Calculated properties

r2SCAN ΔSCF on r2SCAN+rVV10 geometries run on 0.25 ML O(hcp)/Ru(0001)-(2×2), surface Ru atom (bonded to O and 9 Ru, and to C of the adsorbate; 1.0 Å below the adsorbate-free surface's top heavy atom; one of 2 alike) beside reacted ZnEt2 (split into C2H5Zn (on Ru) and C2H5 (on Ru)), θ = 0.57 nm⁻² (remark: its lab check passed, but had no case like this; other products may be lower) finished: Ru 3d5/2 binding energy (referenced to the Fermi level, calibrated to one measured line) = 280.16 eV, Ru 3d5/2 CLS relative to the substrate component = 0.17 eV, initial-state term of ΔE_B(Ru 3d5/2) relative to the substrate line = 0.17 eV, screening component of the substrate-referenced ruthenium 3d5/2 binding-energy shift = 0.00 eV
PBE0-D3(BJ)//ωB97X-D3(BJ) run on Rh(Me-amd)(CO)2·SiH2Cl2 reactant complex preceding gas-phase oxidative addition to give RhH(Me-amd)(SiHCl2)(CO)2, singlet; Me-amd: N,N'-dimethylacetamidinate (remark: not checked against measurements) finished: enthalpy relative to the separated reactants at 298 K = -26.9 kJ/mol
r2SCAN+rVV10//rev-vdW-DF2 run on I/Mo3Si(110) (adatom, Si-terminated surface, preadsorbed CO at 3.0 nm⁻²), lateral cell area: 1.35 nm² (remark: the same calculation in rev-vdW-DF2 missed its lab check on clean surfaces) finished: E_ad (negative = bound) = -2.63 eV, change in adsorption energy relative to the clean surface (positive = weaker binding) = -0.08 eV
DD-PBE0 on HSE06 geometries run on c-In2O3, C(O) defect, charge +3, spin 1/2, about C1 symmetry, nucleus: In with 3 O at 2.01 to 2.32 Å and 1 C at 2.12 Å, with the most spin (remark: this charge is never the stable one; the isotropic part lacks core polarization) finished: ¹¹⁵In isotropic hyperfine constant = 1228 MHz, anisotropic ¹¹⁵In hyperfine interaction constant b (A∥ = a + 2b) = 81.8 MHz
RPBE ΔSCF on r2SCAN+rVV10 geometries run on bare (111)-oriented platinum surface, Cl atom (bonded to 3 Pt of the surface) of reacted Si2Cl6 (split into Cl3Si (on Pt), Cl2Si (on Pt) and Cl (on Pt)), θ = 0.94 nm⁻² (remark: not checked against measurements; other products may be lower) finished: Cl 2p3/2 binding energy shift relative to Cl bonded to Si in gas-phase Si2Cl6 (work function of the adsorbate-free surface added) = -2.39 eV
r2SCAN on r2SCAN+rVV10 geometries run on hydroxylated monoclinic HfO2(-111) surface (2.3 terminal OH/nm², 2.3 bridging OH/nm²), surface O atom (bonded to 3 Hf, and to Co of the adsorbate; 1.3 Å below the adsorbate-free surface's top heavy atom) beside the adsorbed product of the step O-H* + CoCp2 → O-Co(C5H5)* + CpH, θ = 0.76 nm⁻² (remark: the product may have lower forms; less sure, as electrons probably drifted into a level that the hole pulls down) finished: QTAIM charge of O in the presence of the core hole, including the hole's charge = -0.82 e
PBEsol + non-self-consistent spin-orbit coupling on rescaled r2SCAN geometries run on NbAs in #109, freestanding 1.13 nm (112) film, 10 atomic layers thick, different top and bottom surfaces, ordered adsorption of O (3.2 atoms/nm²) on the Nb-terminated top only, conduction along [1-10] at 300 K (remark: not checked against measurements; functionals differ widely on its moments) finished: conductance per unit width in the ballistic limit (Fermi energy shifted by -0.2 eV) = 1.16 G₀/nm, conductance per unit width in the ballistic limit (Fermi energy shifted by -0.1 eV) = 1.46 G₀/nm, conductance per unit width in the ballistic limit (Fermi energy shifted by +0.1 eV) = 2.07 G₀/nm, conductance per unit width in the ballistic limit (Fermi energy shifted by +0.2 eV) = 2.93 G₀/nm
rev-vdW-DF2 run on step BH3* → BH2* + H* on hfac-precovered Ir(211) (1.6 hfac/nm²), 1.82 nm² cell, hfac: hexafluoroacetylacetonate (remark: this method missed its lab check on clean surfaces' barriers; no saddle, as the path falls straight to the products; a reactant or product has no intact minimum; further bonds break past the saddle) finished: energy of the highest point on the proposed path relative to the gas-phase reactant = -2.77 eV
HSE06 (relaxed in HSE06) run on H interstitial in amorphous InGaZnO4, model 4 (168 atoms/cell), Fermi level at E_C, reservoir ½H2 (remark: a learned potential made the glass; the activation energy is too high, to judge by measurements) finished: sum of the lowest formation energy and the long-range migration barrier, charge +1 = 0.39 eV
r2SCAN with half a core hole run on amorphous Ga-Zn oxide (Ga:Zn = 2:1), O atom (neighbours Ga at 1.81 Å (which has 4 O), Ga at 1.84 Å (5 O), Zn at 2.06 Å (4 O); 3.53 Å from the defect) at an O vacancy (charge 0; the missing O was bonded to 2 Ga and 1 Zn; nearest metals Ga at 1.4 Å, Ga at 1.6 Å, Zn at 2.4 Å, Ga at 3.1 Å and Ga at 3.3 Å) (remark: such values missed their lab check; a learned potential made the glass) finished: change in oxygen K-edge X-ray absorption onset energy from that of the same atom without the defect = -0.42 eV, shift in the center of gravity of the O K-edge absorption relative to the same atom without the defect = 0.30 eV
DD-RSH-CAM run on wurtzite ZnO in #186, Ru(Zn) defect (remark: less sure for a partly filled d or f shell; the host's gap may be too wide) finished: (3+/2+) defect level above the top of the valence band = 0.96 eV, (3+/2+) defect level below the bottom of the conduction band = 2.98 eV
r2SCAN+rVV10 run on phosphosilicate glass with one P to eight Si (modelled as Si32P4O74), reaction P=O + H2 → P(H)-OH of one molecule with one P=O bond, at one 1.45 Å bond picked for a low transition state, with the attacked P bonded to 4 O, and the double bond's O to 1 P (remark: barely checked against measurements; the glass is a bond-switching model; other bonds change too; probably about 0.2 eV too low, to judge by coupled cluster on molecules; the highest of 2 saddles; a higher saddle may lie on the way) finished: E(TS) − E(free molecule) − E(empty glass) = 1.67 eV, reaction barrier measured from the molecule's most stable state beside the bond = 1.51 eV
r2SCAN with half a core hole run on amorphous Ga-Zn oxide (Ga:Zn = 1:5), O atom (neighbours Ga at 1.91 Å (which has 3 O), Zn at 2.00 Å (4 O), Zn at 2.00 Å (4 O), Zn at 2.17 Å (4 O); 2.48 Å from the defect) at an O vacancy (charge 0; the missing O was bonded to 1 Ga and 3 Zn; nearest metals Ga at 1.4 Å, Zn at 1.7 Å, Zn at 2.0 Å, Zn at 2.3 Å and Zn at 3.4 Å) (remark: such values missed their lab check; a learned potential made the glass) finished: change in oxygen K-edge X-ray absorption onset energy from that of the same atom without the defect = -0.41 eV, shift in the center of gravity of the O K-edge absorption relative to the same atom without the defect = -0.43 eV
DFT-HSE06 run on O interstitial near the amorphous Al2O3/amorphous InGaZn4O7 interface, 6.7 Å into a-InGaZn4O7 from interface 1, q = +2: 2 O neighbours, q = -2: 1 Ga + 1 In + 2 Zn neighbours (remark: one site in one model; the glass itself may hold the carrier; this method missed its lab check) finished: (+2/0) charge transition level above the VBM of amorphous InGaZn4O7 = 0.88 eV, E_c − E(+2/0), amorphous InGaZn4O7 = 1.60 eV, (+2/0) charge transition level above the VBM of amorphous Al2O3 = 0.54 eV, E_c − E(+2/0), amorphous Al2O3 = 4.90 eV, (0/-2) charge transition level above the VBM of amorphous InGaZn4O7 = 1.54 eV, E_c − E(0/-2), amorphous InGaZn4O7 = 0.93 eV
r2SCAN on r2SCAN+rVV10 geometries run on vacuum-separated HfO2 (111) slab containing 6 cation layers and constructed from the monoclinic structure (space group P21/c), bare, doped with 1 Al for Hf and 1 interstitial H per 49 Å² cell, dopants in the middle layers (remark: not checked against measurements) finished: reaction energy for Al doping that consumes corundum and H2O and yields monoclinic HfO2 = 1.038 eV per Al, abs. change in face-to-face E_vac offset (doped vs. undoped) = 0.20 eV
r2SCAN+rVV10 run on polar orthorhombic (Pca21) Hf0.5Zr0.5O2 with Al on 3.12% of the cation sites, Gd on 3.12% of the cation sites and compensating vacancies on 1.56% of the O sites, stress-free, one quasi-random Hf15Zr15AlGdO63 cell (remark: not checked against measurements) finished: tr(ε_∞)/3 = 4.79
LAK on r2SCAN geometries run on amorphous indium gallium zinc oxide with an atomic ratio of In:Ga:Zn = 1:4:1, O atom (bonded to 1 In, 1 Ga and 1 Zn; 3.33 Å from the defect) at an O vacancy holding one H (charge +1; as H on metal; the missing O was bonded to 1 In and 2 Ga; nearest metals Ga at 2.1 Å, In at 2.5 Å, Ga at 2.6 Å, Ga at 3.2 Å and Ga at 3.4 Å) (remark: such values missed their lab check; a learned potential made the glass) finished: ¹⁷O quadrupolar coupling constant C_Q = -3.82 MHz
DFT-PBEsol run on OH-terminated α-cristobalite SiO2(101) with 4.9 single Si-OH groups per nm², band of the umbrella of CH3 bonded to Si (3 modes per cell) at the reacting site before the step O-SiMe3* + SiH2(NEt2)2 → O-SiH2(NEt2)* + SiMe3(NEt2) (earlier: SiMe3(NMe2) binds at O-H and loses NMe2 as HNMe2), A_cell = 1.6 nm² (remark: such values missed their lab check in r2SCAN+rVV10) finished: intensity-weighted ⟨ν̃_harm⟩ = 1216 1/cm
HSE06 on r2SCAN geometries run on amorphous In-Ga mixed oxide with a molar In-to-Ga ratio of 1:2, In atom (bonded to 6 O at 2.02 to 2.51 Å), quenched structure 5, no defects (remark: such values missed their lab check, which had only other elements; a learned potential made the glass) finished: ¹¹⁵In quadrupolar coupling constant C_Q = -295 MHz
DFT-HSE06 run on alpha-GaN, (F(i)–Mn(Ga)) defect complex, energetically preferred configuration in each charge state (remark: not checked against measurements) finished: formation energy relative to the unstrained crystal at -1.5% hydrostatic volume strain, charge +1, Fermi energy at the valence band edge = 115 meV, formation energy relative to the unstrained crystal at +1.5% hydrostatic volume strain, charge +1, Fermi energy at the valence band edge = -113 meV, ΔE_form (-2% biaxial strain, (001) plane, q = +1, E_F at VBM) = 316 meV, ΔE_form (+2% biaxial strain, (001) plane, q = +1, E_F at VBM) = -186 meV, formation enthalpy change of the defect in charge state +1 with uniaxial loading along [100] to -1% strain, preferred orientation, Fermi energy at the valence-band edge = 80 meV, formation enthalpy change of the defect in charge state +1 with uniaxial loading along [100] to +1% strain, preferred orientation, Fermi energy at the valence-band edge = -23 meV
harmonic transition-state theory on r2SCAN+rVV10//rev-vdW-DF2 run on reaction NiCp(NO)* → Ni(Cp)* + NO* on Si-terminated NiSi2(111) precovered with 2.6 N(CH3)2 per nm², lateral cell area: 1.15 nm² (remark: the same calculation in rev-vdW-DF2 missed its lab check on clean surfaces' barriers; may be too fast, as any rise to the separated fragments isn't counted) finished: log10(k_1/s⁻¹), forward step, T = 200 °C = 9.4, log10(k_1/s⁻¹), forward step, T = 300 °C = 9.9, log10(k_1/s⁻¹), forward step, T = 400 °C = 10.3, log10 of the reactive sticking coefficient at 300 °C, neglecting site blocking by the layer = 0.0
r2SCAN+rVV10 run on short-circuited NiAl/PbZr0.5Ti0.5O3/NiAl (001) heterostructure with Ni-terminated NiAl and with PbZr0.5Ti0.5O3 in the tetragonal P4mm phase, 16 cation planes thick, ending in (Zr,Ti)O2 below and PbO above, ordered alloy, CsCl-type NiAl strained to fit the film, abrupt single-domain model, polarized toward the top interface, planes counted from the interface that the polarization points away from (remark: not checked against measurements) finished: avg. cation Bader charge, cation plane no. 1 = 2.38 e, avg. cation Bader charge, cation plane no. 2 = 1.41 e, avg. cation Bader charge, cation plane no. 3 = 2.46 e, avg. cation Bader charge, cation plane no. 4 = 1.40 e, avg. cation Bader charge, cation plane no. 5 = 2.46 e, avg. cation Bader charge, cation plane no. 6 = 1.40 e
DFT-PBEsol run on PtSi in #62, MnP prototype, b < a < c setting, [010] tensile loading, other stresses relaxed to zero (remark: not checked against measurements; in r2SCAN the structure is unstable, or nearly so, even before it's strained; earlier instabilities weren't tested) finished: ε_eng at peak tensile stress = 14.2 %
r2SCAN+rVV10 run on bare Ta(110), surface Ta atom (bonded to 10 Ta, and to F and W of the adsorbate; level with the adsorbate-free surface's top heavy atom) beside reacted WF6 (split into F4W (on Ta) and 2 × F (on Ta)), coverage 0.81 per nm² (remark: other products may be lower) finished: length of the shortest tantalum–tantalum bond = 2.79 Å, length of the longest tantalum–tantalum bond = 3.39 Å, Ta(surface)-F(adsorbate) bond distance = 2.23 Å, Ta(surface)-W(adsorbate) bond distance = 2.61 Å